Relaxed structures from a DFT study of Ge on P's site at the In core of the 90° Shockley partial in InP (F-43m)

They can include metastable forms and reference structures, such as a clean host or a free molecule. Learned potentials proposed many of the starting structures, and made any amorphous part.

The defect in the dipole's cell (GeIn288P287, charge +1), relaxed in r2SCAN:
576
Lattice="20.4103 -20.5032 0.021 22.9027 20.5032 -0.0398 0 0 16.707" pbc="T T T"
In 25.912 -13.22 0.01
P 11.42 -10.684 0.015
P 18.675 -10.676 0.007
P 25.879 -10.668 0.008
In 21.09 -9.824 0.007
In 28.275 -9.813 0.007
P 21.131 -7.263 0.01
P 28.299 -7.259 0.01
In 8.95 -6.392 0.004
In 16.319 -6.389 0.012
In 23.541 -6.401 0.008
In 30.697 -6.42 0.028
P 30.778 -3.855 0.013
P 37.696 -3.92 -0.001
P 16.449 -3.827 0.028
P 23.682 -3.839 0.006
In 18.9 -2.984 0.019
In 26.089 -2.958 -0.001
P 3.554 -0.448 0.034
In 21.711 0.438 0.011
P 36.888 2.935 -0.009
P 22.053 2.984 0.006
In 17.384 3.915 0.001
In 24.475 3.86 -0.003
P 24.592 6.414 -0.001
P 31.884 6.35 0.037
P 17.443 6.456 0.01
In 34.31 7.237 -0.012
In 19.835 7.289 0
In 27.014 7.257 0.002
P 12.648 9.819 -0.012
P 19.841 9.839 0.007
P 27.049 9.817 -0.007
In 15.044 10.646 0.036
In 22.237 10.694 -0.009
In 29.47 10.668 0.004
P 29.438 13.231 -0.024
P 22.18 13.251 -0.017
In 17.394 14.036 -0.002
In 24.584 14.099 -0.028
In 19.644 17.498 -0.034
P 19.286 -0.442 0.057
In 31.867 3.773 0.112
P 15.006 13.192 0.092
In 14.528 0.613 0.183
In 33.183 -3.079 0.29
P 33.936 -0.609 0.9
In 11.995 0.698 1.327
P 36.01 -0.623 1.739
In 12.652 -6.29 2.046
P 12.688 -3.703 1.994
P 30.042 -0.496 2.009
In 25.362 0.443 2.001
In 40.87 0.449 2.034
P 11.448 3.132 1.962
In 6.824 3.847 2.037
In 13.805 4.017 2.02
In 9.077 7.285 2.046
In 23.234 17.513 2.043
P 22.872 20.062 2.04
P 17.642 -17.507 2.085
In 20.054 -16.649 2.089
P 19.922 -14.096 2.091
P 27.111 -14.103 2.081
In 15.033 -13.271 2.096
In 22.328 -13.243 2.091
P 15.036 -10.692 2.094
P 22.288 -10.687 2.091
P 29.452 -10.677 2.089
In 31.858 -9.882 2.092
In 10.214 -9.792 2.106
In 17.461 -9.825 2.097
In 24.687 -9.826 2.094
P 17.509 -7.257 2.107
P 24.718 -7.27 2.093
P 31.842 -7.346 2.098
P 10.224 -7.21 2.089
In 19.936 -6.407 2.1
In 27.115 -6.418 2.093
P 27.219 -3.861 2.083
P 5.2 -3.847 2.083
P 20.081 -3.846 2.11
In 36.515 -3.136 2.103
In 7.625 -2.991 2.098
In 22.508 -2.973 2.091
In 29.615 -3.036 2.098
In 15.21 -2.938 2.093
P 7.251 -0.44 2.148
P 22.916 -0.431 2.076
In 4.795 0.423 2.1
P 4.441 2.97 2.066
P 18.472 2.98 2.102
P 25.696 2.988 2.07
In 35.55 3.715 2.077
In 20.876 3.848 2.096
In 28.155 3.817 2.075
P 35.511 6.31 2.066
P 20.992 6.405 2.093
P 28.237 6.382 2.083
P 13.85 6.535 2.078
In 30.673 7.223 2.129
In 16.261 7.297 2.096
In 23.395 7.272 2.088
P 16.252 9.836 2.12
P 23.427 9.831 2.083
P 30.701 9.802 2.092
In 18.644 10.679 2.097
In 25.838 10.682 2.078
P 18.59 13.229 2.096
P 25.798 13.243 2.064
In 20.977 14.093 2.075
In 28.214 14.095 2.063
P 20.845 16.649 2.055
In 34.224 -6.527 2.227
P 15.716 -0.417 2.214
In 18.144 0.43 2.166
P 33.036 2.881 2.251
P 34.164 -3.99 2.413
In 32.348 0.416 2.649
Ge 11.44 -0.314 3.792
In 28.818 0.427 4.041
In 37.096 0.429 3.989
In 11.426 -2.915 4.125
P 26.43 -0.44 4.136
P 39.58 -0.432 4.05
In 1.176 0.434 4.145
In 8.624 0.505 4.107
P 8.008 3.008 4.136
P 36.861 2.97 4.146
P 14.869 3.061 4.138
In 39.302 3.837 4.125
In 10.345 3.951 4.096
P 10.282 6.486 4.139
P 24.447 16.647 4.135
In 19.645 17.531 4.131
P 21.262 -17.519 4.172
In 23.663 -16.664 4.172
P 16.283 -14.107 4.177
P 23.523 -14.111 4.176
In 25.917 -13.259 4.169
In 18.703 -13.248 4.176
P 11.419 -10.695 4.191
P 18.677 -10.688 4.179
P 25.861 -10.707 4.177
In 28.251 -9.864 4.177
In 13.829 -9.778 4.171
In 21.09 -9.834 4.179
P 21.135 -7.275 4.181
P 28.246 -7.324 4.182
P 13.851 -7.192 4.153
In 30.657 -6.584 4.193
In 8.982 -6.357 4.182
In 16.299 -6.369 4.19
In 23.54 -6.407 4.178
P 30.636 -4.062 4.171
P 23.677 -3.851 4.175
P 37.708 -3.893 4.204
P 8.953 -3.785 4.173
P 16.405 -3.802 4.201
In 3.951 -3.007 4.172
In 18.874 -2.973 4.19
In 26.081 -2.986 4.168
P 3.592 -0.458 4.158
In 21.742 0.433 4.185
In 14.415 0.538 4.207
P 29.351 2.943 4.186
P 22.065 2.981 4.175
In 24.487 3.848 4.161
In 17.299 3.852 4.178
P 31.878 6.342 4.242
P 17.4 6.409 4.19
P 24.6 6.408 4.169
In 34.31 7.223 4.161
In 12.668 7.326 4.173
In 19.802 7.258 4.18
In 27.021 7.259 4.168
P 19.828 9.813 4.181
P 27.058 9.824 4.164
P 12.644 9.859 4.181
In 15.057 10.636 4.217
In 22.225 10.679 4.173
In 29.479 10.683 4.173
P 22.177 13.237 4.163
P 29.463 13.254 4.152
In 17.398 14.056 4.19
In 24.579 14.09 4.154
P 19.296 -0.435 4.251
In 31.848 3.765 4.333
P 15.028 13.173 4.269
In 32.922 -3.117 4.492
P 32.245 -0.63 5.131
P 30.166 -0.628 5.953
P 36.126 -0.497 6.132
P 7.272 -0.411 6.149
In 40.84 0.437 6.138
P 12.691 -3.732 6.24
In 29.576 -3.121 6.244
In 7.63 -2.966 6.245
In 4.818 0.424 6.2
In 25.333 0.457 6.249
In 11.437 0.675 6.192
P 4.449 2.971 6.23
In 28.12 3.847 6.247
In 6.827 3.857 6.23
In 9.08 7.292 6.231
P 25.805 13.243 6.242
In 20.98 14.103 6.248
In 28.221 14.097 6.239
P 20.844 16.661 6.222
In 23.235 17.524 6.22
P 22.877 20.074 6.176
P 17.621 -17.515 6.255
In 20.042 -16.661 6.256
P 19.913 -14.104 6.265
P 27.115 -14.094 6.257
In 22.321 -13.253 6.263
In 15.076 -13.227 6.265
P 15.052 -10.66 6.255
P 22.28 -10.694 6.268
P 29.455 -10.668 6.268
In 31.855 -9.857 6.298
In 10.214 -9.799 6.282
In 17.477 -9.816 6.265
In 24.679 -9.834 6.261
P 17.522 -7.255 6.261
P 24.704 -7.279 6.269
P 31.843 -7.32 6.306
P 10.22 -7.216 6.274
In 19.947 -6.407 6.267
In 27.103 -6.445 6.271
In 12.654 -6.32 6.26
P 20.09 -3.85 6.263
P 27.183 -3.892 6.268
P 5.211 -3.843 6.261
In 22.514 -2.981 6.264
In 36.508 -3.043 6.276
In 15.19 -2.908 6.29
P 22.921 -0.44 6.264
In 18.015 0.442 6.295
P 18.456 2.98 6.265
P 25.677 2.999 6.258
P 11.461 3.182 6.265
In 20.873 3.84 6.256
In 35.645 3.84 6.276
In 13.871 3.971 6.281
P 20.992 6.402 6.265
P 28.226 6.405 6.264
P 35.561 6.398 6.251
P 13.849 6.5 6.263
In 30.659 7.249 6.308
In 16.255 7.289 6.286
In 23.398 7.266 6.256
P 16.251 9.83 6.306
P 23.431 9.827 6.259
P 30.695 9.819 6.269
In 18.647 10.668 6.271
In 25.843 10.68 6.253
P 18.6 13.217 6.269
In 34.236 -6.516 6.373
P 15.499 -0.343 6.374
P 33.222 2.94 6.431
P 34.189 -3.974 6.489
In 33.845 0.465 6.82
P 10.584 -0.487 8.246
In 29.112 0.435 8.195
In 37.369 0.405 8.164
P 21.256 -17.523 8.337
In 23.654 -16.665 8.334
P 23.529 -14.106 8.344
In 25.912 -13.215 8.329
P 25.88 -10.663 8.346
P 13.885 -7.237 8.326
In 16.321 -6.388 8.348
P 16.453 -3.826 8.332
In 11.297 -2.983 8.284
In 18.905 -2.981 8.35
In 26.089 -2.958 8.348
P 3.652 -0.424 8.319
P 19.3 -0.441 8.324
P 26.621 -0.43 8.264
P 39.758 -0.449 8.267
In 1.192 0.429 8.304
In 21.722 0.441 8.323
P 36.889 2.936 8.342
P 7.958 3.002 8.336
P 22.057 2.987 8.346
P 29.386 2.974 8.313
In 24.478 3.863 8.343
In 39.306 3.852 8.317
P 10.258 6.498 8.334
In 34.309 7.237 8.346
P 27.051 9.822 8.347
In 22.243 10.702 8.347
P 29.44 13.237 8.336
P 22.19 13.26 8.338
In 24.595 14.11 8.331
P 24.469 16.669 8.309
In 19.646 17.499 8.318
P 16.287 -14.093 8.357
In 18.707 -13.238 8.356
P 11.419 -10.684 8.376
P 18.676 -10.676 8.358
In 13.842 -9.809 8.351
In 21.09 -9.824 8.356
In 28.276 -9.808 8.351
P 21.132 -7.263 8.361
P 28.299 -7.255 8.361
In 8.952 -6.391 8.363
In 23.541 -6.401 8.358
In 30.698 -6.418 8.383
P 30.777 -3.854 8.368
P 37.698 -3.918 8.353
P 8.862 -3.83 8.359
P 23.683 -3.839 8.356
In 3.977 -2.978 8.353
In 8.199 0.441 8.36
P 15.016 3.127 8.365
In 17.392 3.922 8.371
In 10.294 3.968 8.375
P 24.594 6.418 8.35
P 31.884 6.351 8.393
P 17.449 6.462 8.372
In 12.663 7.296 8.359
In 19.841 7.295 8.359
In 27.016 7.26 8.354
P 12.65 9.829 8.355
P 19.847 9.845 8.362
In 15.048 10.652 8.397
In 29.471 10.672 8.358
P 15.008 13.197 8.448
In 17.396 14.039 8.353
In 31.866 3.773 8.467
In 33.182 -3.078 8.645
In 14.524 0.62 8.584
P 33.934 -0.608 9.256
In 12.081 0.622 9.959
P 36.01 -0.621 10.092
P 12.762 -3.744 10.309
In 25.361 0.446 10.346
P 22.892 20.068 10.348
P 17.646 -17.506 10.431
In 20.059 -16.649 10.429
P 19.925 -14.095 10.438
P 27.086 -14.049 10.42
In 15.037 -13.271 10.449
In 22.331 -13.243 10.433
P 15.039 -10.691 10.446
P 22.288 -10.686 10.44
P 29.445 -10.648 10.444
In 17.463 -9.821 10.447
In 24.687 -9.825 10.439
P 24.716 -7.268 10.444
In 19.936 -6.401 10.449
In 27.111 -6.413 10.443
In 12.675 -6.325 10.393
P 27.215 -3.855 10.436
In 22.507 -2.969 10.438
In 15.28 -2.931 10.423
P 30.036 -0.493 10.365
P 22.912 -0.425 10.408
In 40.884 0.451 10.367
P 4.4 2.974 10.415
P 25.699 2.991 10.419
P 11.445 3.068 10.422
In 35.552 3.714 10.431
In 28.157 3.821 10.427
In 6.75 3.912 10.392
In 20.905 3.86 10.447
In 13.807 3.973 10.429
P 35.514 6.31 10.421
P 21.008 6.416 10.447
P 28.24 6.388 10.435
In 9.056 7.321 10.41
In 23.408 7.283 10.443
P 23.439 9.842 10.438
P 30.705 9.812 10.447
In 25.849 10.696 10.435
P 18.591 13.227 10.45
P 25.814 13.258 10.423
In 20.978 14.095 10.429
In 28.23 14.119 10.427
P 20.847 16.651 10.407
In 23.235 17.518 10.394
In 31.856 -9.872 10.456
In 10.215 -9.779 10.467
P 31.842 -7.338 10.455
P 10.232 -7.192 10.451
P 17.508 -7.25 10.451
P 5.23 -3.822 10.451
P 20.079 -3.837 10.451
In 36.515 -3.133 10.456
In 29.612 -3.033 10.451
In 7.653 -2.929 10.479
P 15.897 -0.438 10.477
In 4.792 0.429 10.454
In 18.271 0.433 10.468
P 18.513 2.989 10.452
P 13.85 6.502 10.454
In 30.675 7.231 10.484
In 16.256 7.286 10.46
P 16.25 9.828 10.478
In 18.643 10.676 10.452
In 34.225 -6.523 10.583
P 7.242 -0.385 10.551
P 33.036 2.882 10.605
P 34.165 -3.987 10.768
In 32.344 0.417 11.004
P 12.373 -0.452 12.269
In 37.105 0.43 12.338
P 39.592 -0.429 12.39
In 28.809 0.429 12.397
P 21.235 -17.52 12.525
In 23.631 -16.657 12.526
P 16.287 -14.104 12.53
P 23.51 -14.105 12.529
In 18.708 -13.245 12.527
In 25.899 -13.243 12.528
P 11.423 -10.692 12.545
P 18.678 -10.682 12.532
P 25.852 -10.693 12.532
In 13.837 -9.78 12.528
In 21.093 -9.83 12.531
In 28.24 -9.846 12.532
P 21.131 -7.268 12.535
P 28.24 -7.309 12.535
P 13.862 -7.196 12.515
In 30.654 -6.577 12.547
In 16.308 -6.368 12.542
In 23.539 -6.405 12.532
In 9.031 -6.255 12.54
P 30.634 -4.056 12.525
P 23.669 -3.846 12.529
P 9.066 -3.645 12.538
In 3.942 -2.997 12.527
In 18.891 -2.965 12.543
In 26.075 -2.983 12.523
In 11.638 -2.911 12.459
P 3.542 -0.454 12.49
P 26.417 -0.434 12.492
In 1.141 0.434 12.482
In 21.777 0.438 12.539
P 29.349 2.946 12.54
P 14.937 2.984 12.491
P 22.086 2.988 12.528
P 36.866 2.971 12.498
P 7.882 3.116 12.489
In 17.324 3.845 12.531
In 39.308 3.839 12.476
In 24.503 3.857 12.514
In 10.261 3.976 12.498
P 17.413 6.402 12.544
P 24.616 6.419 12.522
P 10.257 6.512 12.488
In 34.312 7.225 12.514
In 12.655 7.315 12.537
In 19.809 7.259 12.534
In 27.035 7.277 12.521
P 19.83 9.813 12.535
P 27.08 9.846 12.518
P 12.642 9.85 12.537
In 22.226 10.681 12.526
In 29.503 10.723 12.526
P 22.176 13.238 12.516
P 29.51 13.305 12.507
In 17.397 14.055 12.543
In 24.578 14.092 12.507
P 24.441 16.647 12.487
In 19.644 17.533 12.482
P 37.708 -3.893 12.556
P 16.425 -3.8 12.556
P 19.345 -0.431 12.6
In 14.753 0.413 12.577
P 31.88 6.345 12.596
In 15.053 10.632 12.572
P 15.028 13.17 12.623
In 8.374 0.597 12.668
In 31.848 3.767 12.687
In 32.921 -3.114 12.846
P 32.242 -0.627 13.485
In 10.841 0.604 13.966
P 30.162 -0.626 14.306
P 36.132 -0.495 14.483
In 40.832 0.435 14.492
P 11.438 3.044 14.535
P 22.864 20.074 14.531
P 17.616 -17.516 14.612
In 20.034 -16.659 14.617
P 19.911 -14.102 14.622
P 27.085 -14.063 14.627
In 22.32 -13.251 14.624
In 15.08 -13.225 14.62
P 15.055 -10.658 14.615
P 22.279 -10.692 14.625
P 29.445 -10.649 14.619
In 31.85 -9.853 14.646
In 10.218 -9.784 14.63
In 17.479 -9.81 14.621
In 24.678 -9.835 14.625
P 24.702 -7.279 14.626
P 10.232 -7.197 14.623
P 17.52 -7.247 14.624
In 19.945 -6.401 14.625
In 27.1 -6.442 14.63
In 12.669 -6.315 14.625
P 5.203 -3.856 14.604
P 27.18 -3.889 14.623
P 20.085 -3.842 14.629
P 12.737 -3.73 14.639
In 29.574 -3.119 14.598
In 22.512 -2.976 14.624
In 36.509 -3.042 14.629
In 7.612 -2.934 14.595
P 6.991 -0.444 14.579
P 22.911 -0.433 14.643
In 4.628 0.422 14.61
In 25.327 0.459 14.615
P 4.386 2.979 14.598
P 18.489 2.982 14.622
P 25.678 3.001 14.617
In 20.894 3.845 14.612
In 35.648 3.839 14.628
In 6.752 3.891 14.601
In 13.824 3.877 14.583
In 28.121 3.85 14.603
P 13.838 6.43 14.6
P 21.002 6.404 14.618
P 28.229 6.409 14.618
P 35.565 6.398 14.603
In 9.055 7.315 14.576
In 16.234 7.261 14.631
In 23.405 7.268 14.609
P 23.434 9.827 14.611
P 30.701 9.829 14.621
In 18.636 10.657 14.623
In 25.845 10.678 14.605
P 18.593 13.207 14.621
P 25.802 13.237 14.592
In 20.973 14.097 14.6
In 28.216 14.093 14.588
P 20.835 16.656 14.574
In 23.223 17.522 14.57
P 31.842 -7.317 14.657
In 34.236 -6.514 14.725
In 15.236 -2.921 14.667
In 18.122 0.438 14.683
In 30.662 7.256 14.66
P 16.242 9.808 14.657
P 34.19 -3.972 14.84
P 15.667 -0.384 14.797
P 33.225 2.941 14.783
In 33.849 0.466 15.171
P 10.555 -0.453 16.301
In 37.37 0.404 16.52
In 11.271 -2.913 16.631
P 26.621 -0.431 16.624
P 39.761 -0.449 16.628
In 8.179 0.384 16.648
In 29.112 0.435 16.55
P 7.949 2.963 16.648
In 10.275 3.951 16.594
P 10.25 6.485 16.649
P 21.241 -17.522 16.706
In 23.64 -16.661 16.714
P 16.287 -14.094 16.714
P 23.524 -14.103 16.713
In 18.707 -13.238 16.713
In 13.84 -9.802 16.71
P 13.881 -7.228 16.699
P 8.856 -3.835 16.691
In 3.957 -2.992 16.693
In 1.125 0.427 16.693
P 29.386 2.974 16.668
P 15.009 3.119 16.691
In 39.304 3.851 16.675
In 12.655 7.283 16.675
P 24.45 16.656 16.657
